First-principles data

[rev-vdW-DF2] bare Cu(110), ordered monolayer of the phosphonic acid C10H6F17O3P (R-PO(OH)2 → RPO3H* + ½ H2, R = 1H,1H,2H,2H-perfluorodecyl), 3.19 molecules per nm², 2 per cell (remark: not checked against measurements): surface work function prior to functionalisation = 4.73 eV
[r²SCAN] amorphous In-Ga-O with In:Ga = 3:1, Ga atom (with a share of the trapped electrons; neighbours O at 1.85, 1.90 and 1.92 Å; nearest metal Ga at 3.06 Å; 1.7 Å from the defect) at an O vacancy (charge 0; the missing O was bonded to 2 In and 2 Ga; nearest metals Ga at 1.7 Å, In at 2.3 Å, Ga at 2.4 Å, In at 2.5 Å and Ga at 3.5 Å) (remark: not checked against measurements; a learned potential made the glass; the structure isn't a minimum in HSE06; it may ionize in a larger cell; with the core hole its sign may differ): initial-state Ga 1s core-level shift (CLS) from the mean Ga binding energy in the defect-free film = -0.04 eV, change in the atom's initial-state Ga 1s binding energy on introducing the defect = 0.08 eV